Computed values

- AuTeO4 (space group Cmmm): r2SCAN+rVV10 real relative permittivity (n² − k²) at 633 nm 4.2, optical dielectric constant (imaginary part, 633 nm) 5.3
- Ti₂PtCu (space group P2₁/m): r2SCAN worst-axis resistivity scaling figure of merit ρ_0 × λ 27.8 ×10⁻¹⁶ Ω m²
- ScTiAs2 (space group R-3m): r2SCAN Ti–As nearest-neighbor distance 2.61 Å, Sc–As nearest-neighbor distance 2.70 Å
- C₂₆H₂₀O₄ (space group P1̄): HSE06 computed direct gap E_g^dir 4.94 eV, computed fundamental gap including spin–orbit effects 4.93 eV
- TaRh₂ (space group I4₁/amd): r2SCAN Drude plasma frequency 3.32 eV, rms Fermi velocity ⟨v_F²⟩^(1/2) 3.71 ×10⁵ m/s, figure of merit ρ_0λ 18.2 ×10⁻¹⁶ Ω m², minimum plasma energy ħω_p 2.62 eV, ω_p,max 3.62 eV, product of bulk resistivity and mean free path (ρ_0λ) along the optimal axis 15.1 ×10⁻¹⁶ Ω m²
- Cs3OsCl7 (space group P4/mbm): r2SCAN+rVV10 ΔH_f -1.66 eV atom⁻¹
- Ba₇Bi₄O (space group C2/m): r2SCAN+rVV10 Ba 5p electron count per atom (filled states) 5.9, occupied Ba 5p band centre relative to the VBM -13.51 eV, Bi 6s electron count per atom (filled states) 1.8, occupied Bi 6s band centre relative to the VBM -9.37 eV, Bi 6p electron count per atom (filled states) 4.8, occupied Bi 6p band centre relative to the VBM -0.87 eV
- NASICON-type LiZr₂(PO₄)₃ (space group R3̄c): r2SCAN shifted to the HSE06 gap lowest photon energy with direct absorption coefficient α_dir ≥ 1 μm⁻¹ 6.53 eV, computed E_onset − E_g 0.39 eV, lowest photon energy with direct absorption coefficient α_dir ≥ 10 μm⁻¹ 6.67 eV, direct optical absorption coefficient α at λ = 589 nm 0.00 per μm, ideal PCE at 0.5 μm absorber thickness (direct transitions only) 0.0 %
- Rb₃Ti₃Te₁₁ (space group P2₁/c): r2SCAN+rVV10 magnetic moment per atom 0.00 Bohr magnetons per atom
- Pd₆In₂As (space group P6̄2m): r2SCAN worst-axis resistivity scaling figure of merit ρ_0 × λ 17.7 ×10⁻¹⁶ Ω m²
- α-(O₂)AuF₆: r2SCAN+rVV10 NN O–O separation 1.14 Å, Au–F nearest-neighbor distance 1.90 Å
- Ba3Ag2Ga2 (space group C2/m): r2SCAN density of states at the Fermi level 0.84 per eV per atom